DFT results

With HSEsol, we obtain for Ta2MoWS8 (Pmm2) (remark: doubtful: it includes the strain energy of another functional's geometry) an E_mix (ref. TaMoS4 and TaWS4, both Pmma) of -0.118 meV atom⁻¹.